Simulation summary

crystal; space group; system; theory; electron work function [eV]
Hf3Ti2S4Se6; -; V substituting for Ti (next to 1 S and 5 Se) in a sheet, 1 in 4; PBEsol; 5.53
Ni5Al; P-62m; (10-10) surface, 11.2 Å film; r²SCAN+rVV10; 4.39
Ti2TaRu3; Cmmm; (010) surface, 19.5 Å film; GAM; 4.27
SrCu2As2; P4/nmm; (100) surface, 6.4 Å film; optPBE-vdW; 4.23